{"compound": "a-Al₀.₃₉Si₀.₃₁Hf₀.₂₁Zr₀.₀₉O₀.₈₃N₀.₆₅", "method": "r2SCAN with HSE06's shift", "remark": "a learned potential made the glass", "computed Tauc band gap [eV]": 3.97, "index of refraction (n) for 633 nm light": 2.028}
{"compound": "amorphous SiO₂/SrO-doped ZrO₂ (11 mol% SiO₂ and 5 mol% SrO)", "method": "r2SCAN meta-GGA", "remark": "a learned potential made the glass", "static dielectric constant ε_0": 19.8}
{"compound": "a-Ni₄₆Co₃₈B₁₆", "method": "r2SCAN meta-GGA", "remark": "a learned potential made the glass", "density (d) [g cm⁻³]": 8.496, "average number of nearest neighbors per atom": 12.2, "average bond length d_avg [Å]": 2.407, "formation energy per atom [eV/atom]": 0.0317}
{"compound": "a-Al₂O₃-MgO-SiO₂ (44.9 mol% Al₂O₃ and 7.2 mol% SiO₂, balance MgO)", "method": "r2SCAN with HSE06's shift", "remark": "a learned potential made the glass", "computed Tauc band gap [eV]": 5.07, "index of refraction (n) for 633 nm light": 1.646}
{"compound": "amorphous Hf50Mg45Nb5 oxide", "method": "r2SCAN+rVV10", "remark": "a learned potential made the glass", "density (d) [g cm⁻³]": 7.052, "Young's modulus [GPa]": 136, "average coordination number of the cations": 5.72, "average bond length d_avg [Å]": 2.069, "formation energy per atom [eV/atom]": -3.39}
{"compound": "amorphous SiO₂-doped In₂O₃ (24.6 mol% SiO₂)", "method": "r2SCAN meta-GGA", "remark": "a learned potential made the glass", "static dielectric constant ε_0": 14.2}
{"compound": "a-Te₃₂Sb₂₉S₂₉Se₁₀", "method": "r2SCAN+rVV10", "remark": "a learned potential made the glass", "density (d) [g cm⁻³]": 4.952, "Young's modulus [GPa]": 18.8, "average bond length d_avg [Å]": 2.635, "formation energy per atom [eV/atom]": -0.0898}
{"compound": "a-ZnO-WO₃-SiO₂ (14 mol% WO₃ and 11 mol% SiO₂, balance ZnO)", "method": "r2SCAN with HSE06's shift", "remark": "a learned potential made the glass", "index of refraction (n) for 633 nm light": 1.933}
{"compound": "a-Ge₂₇Se₂₆Si₂₄Te₂₃", "method": "r2SCAN meta-GGA", "remark": "a learned potential made the glass", "static dielectric constant ε_0": 14.5}
{"compound": "a-Hf₀.₇₅Al₀.₂₅O₁.₆₁N₀.₁₈", "method": "r2SCAN with HSE06's shift", "remark": "a learned potential made the glass", "computed Tauc band gap [eV]": 4.54, "index of refraction (n) for 633 nm light": 2.087}
{"compound": "amorphous Al52Zr48 oxide", "method": "r2SCAN with HSE06's shift", "remark": "a learned potential made the glass", "computed Tauc band gap [eV]": 5.28, "index of refraction (n) for 633 nm light": 1.974}
{"compound": "a-Si₀.₆₄H₀.₃₆ (density 1.860 g/cm³)", "method": "r2SCAN with HSE06's shift", "remark": "a learned potential made the glass; this method failed a lab check: refractive index", "index of refraction (n) for 633 nm light": 3.197}
{"compound": "amorphous Si95H5 at 2.312 g/cm³", "method": "r2SCAN with HSE06's shift", "remark": "a learned potential made the glass; this method failed a lab check: refractive index", "index of refraction (n) for 633 nm light": 4.351}
{"compound": "amorphous Sn39Ga22Zn22Al17 oxide", "method": "r2SCAN with HSE06's shift", "remark": "a learned potential made the glass", "index of refraction (n) for 633 nm light": 1.952}
{"compound": "a-As₀.₄Te₀.₆", "method": "r2SCAN+rVV10", "remark": "a learned potential made the glass", "density (d) [g cm⁻³]": 5.371, "Young's modulus [GPa]": 19.1, "formation energy per atom [eV/atom]": 0.116}
{"compound": "a-B₀.₄₉Si₀.₂₈La₀.₂₃O₁.₄₇N₀.₁₁", "method": "r2SCAN with HSE06's shift", "remark": "a learned potential made the glass", "index of refraction (n) for 633 nm light": 1.703}